DFT results

PBE gives argutite (germania) (ε$_{biax}$ = +2.25% in the (001) plane, all other strains zero) a strain-induced change in total energy of 10.24 meV per atom and a ⟨σ$_{∥}$⟩ (tension positive) of 7.450 GPa.
SevenNet-l3i5 (machine-learned potential) predicts that cubic tungsten(VI) oxide ([001] axis strained uniaxially by +1.6%) has a strain-induced change in total energy of 6.365 meV per atom and a uniaxial stress (tension positive) of 8.630 GPa.
PET-MAD-S 1.6 (machine-learned potential) gives GaInPSb (R3m) (-1.6% uniaxial strain along [0001]) a strain-induced change in total energy of 2.183 meV per atom and a uniaxial stress (tension positive) of -1.626 GPa.
rigid-ion Morse (force field) predicts that magnesium chromite (I4$_{1}$/amd) (under biaxial strain of +2% in the (001) plane) (remark: doubtful) has a strain-induced change in total energy of 5.464 meV per atom and a ⟨σ$_{∥}$⟩ (tension positive) of 4.053 GPa.
PBEsol gives a 2D slab of TiHf$_{3}$S$_{8}$ (both in-plane lattice constants changed by +1%) a strain-induced change in total energy of 2.185 meV per atom and an average in-plane stress σ$_{2D}$ (+ tensile, − compressive) of 0.945 N/m.
CHGNet 0.3.0 (machine-learned potential) predicts that SnGe$_{7}$ (Cm) (ε$_{biax}$ = +2% in the (001) plane, all other strains zero) has a strain-induced change in total energy of 5.472 meV per atom and a ⟨σ$_{∥}$⟩ (tension positive) of 1.683 GPa.
PET-OMAD-S+D3(BJ) (machine-learned potential) predicts that In2Ga3P3As2 (Cm) (-1.5% biaxial strain in the (100) plane) has a strain-induced change in total energy of 4.377 meV per atom and a ⟨σ$_{∥}$⟩ (tension positive) of -2.077 GPa.
r²SCAN gives Hf2SnSiO8 (I-4m2) (-3% biaxial strain in the (110) plane) a strain-induced change in total energy of 22.42 meV per atom and a ⟨σ$_{∥}$⟩ (tension positive) of -10.12 GPa.
SevenNet-0 (machine-learned potential) gives NbZr$_{3}$C$_{4}$ (R$\bar{3}$m) (ε$_{biax}$ = +2% in the (0001) plane, all other strains zero) a strain-induced change in total energy of 17.01 meV per atom and a ⟨σ$_{∥}$⟩ (tension positive) of 10.31 GPa.
PET-OMat-S (machine-learned potential) gives Cu$_{5}$Ag$_{2}$Co (P3m1) ([1$\bar{1}$00] axis strained by -2.25%, remaining dimensions unchanged) a strain-induced change in total energy of 4.279 meV per atom and a uniaxial stress (tension positive) of -4.708 GPa.
PBEsol predicts that AlIn$_{6}$As$_{5}$Sb$_{2}$ (Cm) ([010] axis strained uniaxially by -0.5%) has a strain-induced change in total energy of 0.165 meV per atom and a uniaxial stress (tension positive) of -0.354 GPa.
MACE-MPA-0 (machine-learned potential) gives Sn$_{8}$CoLu$_{4}$ (Pmm2) (under biaxial strain of -0.5% in the (001) plane) a strain-induced change in total energy of 0.373 meV per atom and a ⟨σ$_{∥}$⟩ (tension positive) of -0.488 GPa.
PBEsol predicts that a 2D slab of In$_{6}$TeS$_{5}$ (uniaxial ε = -1.5% along the shortest lattice translation) has a strain-induced change in total energy of 1.572 meV per atom and a σ$_{2D}$ (uniaxial, tensile positive) of -0.823 N/m.
GFN1-xTB (tight binding) predicts that Ga$_{4}$ZnCdO$_{8}$ (F$\bar{4}$3m) ([001] axis strained uniaxially by +2%) has a strain-induced change in total energy of 0.766 meV per atom and a uniaxial stress (tension positive) of 1.059 GPa.
r²SCAN predicts that LaLuCO (R3m) (+1.5% uniaxial strain along [0001]) has a strain-induced change in total energy of 1.806 meV per atom and a uniaxial stress (tension positive) of 2.622 GPa.
PBEsol predicts that Cs$_{2}$ClBr (P4/mmm) (under biaxial strain of +1.2% in the (001) plane) has a strain-induced change in total energy of 0.874 meV per atom and a ⟨σ$_{∥}$⟩ (tension positive) of 0.447 GPa.
PBE gives Pb3Ti2SnO9 (Cm) (-2% uniaxial strain along [001]) a strain-induced change in total energy of 1.759 meV per atom and a uniaxial stress (tension positive) of -1.688 GPa.
SevenNet-0 (machine-learned potential) gives RuCuBaAs$_{2}$ (I$\bar{4}$m2) ([001] axis strained uniaxially by +1%) a strain-induced change in total energy of 0.182 meV per atom and a uniaxial stress (tension positive) of 0.277 GPa.
rigid-ion Morse (force field) gives GeTi$_{3}$O$_{8}$ (R3m) (under biaxial strain of +2.4% in the (0001) plane) a strain-induced change in total energy of 12.76 meV per atom and a ⟨σ$_{∥}$⟩ (tension positive) of 3.728 GPa.
PBE gives zinc-blende gallium(III) arsenide ([111] axis strained by +2%, remaining dimensions unchanged) a strain-induced change in total energy of 3.628 meV per atom and a uniaxial stress (tension positive) of 2.386 GPa.
revPBE predicts that ZnMgO$_{2}$ (P3m1) (under biaxial strain of +1% in the (0001) plane) has a strain-induced change in total energy of 1.249 meV per atom and a ⟨σ$_{∥}$⟩ (tension positive) of 1.613 GPa.
PBE+rVV10L gives Ni$_{2}$CoCu$_{3}$P$_{3}$ (Amm2) (under biaxial strain of -1% in the (010) plane) (remark: doubtful: it includes the strain energy of another functional's geometry) a strain-induced change in total energy of 0.622 meV per atom.
PBE gives a 2D slab of vanadium(V) oxide (ε$_{xx}$ = +2.4%, other strain components zero, x ∥ shortest lattice vector) a strain-induced change in total energy of 4.269 meV per atom and a σ$_{2D}$ (uniaxial, tensile positive) of 2.056 N/m.
MACE-MPA-0 (machine-learned potential) gives NbTa$_{7}$C$_{2}$N$_{2}$ (Pm) (under biaxial strain of -1.2% in the (010) plane) a strain-induced change in total energy of 6.229 meV per atom and a ⟨σ$_{∥}$⟩ (tension positive) of -6.262 GPa.
MACE-MPA-0 (machine-learned potential) predicts that NbTaLi$_{2}$O$_{6}$ (R$\bar{3}$) (ε$_{biax}$ = +3% in the (0001) plane, all other strains zero) has a strain-induced change in total energy of 18.27 meV per atom and a ⟨σ$_{∥}$⟩ (tension positive) of 8.148 GPa.
MACE-MPA-0+D3(BJ) (machine-learned potential) gives stannous oxide (Pmn2$_{1}$) (under biaxial strain of +1% in the (010) plane) a strain-induced change in total energy of 0.654 meV per atom and a ⟨σ$_{∥}$⟩ (tension positive) of 0.515 GPa.
PET-OMAD-S (machine-learned potential) gives Cu6SnSi (Pmm2) (+1.2% uniaxial strain along [010]) a strain-induced change in total energy of 0.331 meV per atom and a uniaxial stress (tension positive) of 0.715 GPa.
EAM (force field) gives TiMo (Cmmm) (+2% uniaxial strain along [001]) (remark: doubtful: it relaxed to a cell whose proportions differ from the given one's by over 8%) a strain-induced change in total energy of 4.490 meV per atom and a uniaxial stress (tension positive) of 4.351 GPa.
LDA gives AgLi$_{5}$Cl$_{6}$ (C2/m) (ε$_{biax}$ = +2% in the (010) plane, all other strains zero) a strain-induced change in total energy of 3.508 meV per atom and a ⟨σ$_{∥}$⟩ (tension positive) of 1.875 GPa.
SevenNet-0 (machine-learned potential) gives potassium perruthenate (I4$_{1}$/a) (ε$_{biax}$ = +4.5% in the (110) plane, all other strains zero) a strain-induced change in total energy of 6.863 meV per atom and a ⟨σ$_{∥}$⟩ (tension positive) of 1.095 GPa.
r²SCAN predicts that Bi4O4TeSe (Cmmm) (+2% uniaxial strain along [010], other dimensions held) has a strain-induced change in total energy of 2.377 meV per atom and a uniaxial stress (tension positive) of 2.191 GPa.
rigid-ion Morse (force field) predicts that Zr2SnSiO8 (I-4m2) (+2% biaxial strain in the (001) plane) has a strain-induced change in total energy of 13.34 meV per atom and a ⟨σ$_{∥}$⟩ (tension positive) of 8.487 GPa.